Simulation summary

Within DFT-LDA, Heusler MnCo₂Si(110) (5.8 Å thick film) is found to have a surface energy σ of 2.6 J/m2.
MnP-type PdSi(100) (8.4 Å thick film) was studied in DFT (r2SCAN) (remark: doubtful: it includes the strain energy of another functional's geometry), where its surface energy σ equals 1.6 J/m2.
In the lab, TiO2 (rutile, P42/mnm) shows a mean surface energy of 2.2 J/m² (surface enthalpy). The (110) surface of rutile (TiO₂) (12.9 Å thick film) was studied in RPBE (remark: doubtful: it includes the strain energy of another functional's geometry), where its surface energy σ equals 0.0 J/m2.
PbCdSe₂(100) (Pmn2₁, No. 31) (6.1 Å thick film) was studied in DFT (PBE) (remark: doubtful: it includes the strain energy of another functional's geometry), where its surface energy σ equals 0.5 J/m2.
Within DFT (PBE), B20 MnGe(001) (9.5 Å thick film) is found to have a surface energy σ of 1.3 J/m2.
The (10-10) surface of wurtzite InSb (P63mc) (16.2 Å film) was studied in SevenNet-l3i5 (machine-learned potential), where its surface energy σ equals 0.3 J/m2.
Within DFT (r2SCAN), the (0001) surface of hcp Ru (P63/mmc) (8.6 Å film) is found to have a surface energy σ of 2.8 J/m2.
Within MACE-MPA-0 (machine-learned potential), Mg₃Ru₂(001) (P4₁32, No. 213) (3.5 Å thick film) is found to have a surface energy σ of 1.4 J/m2.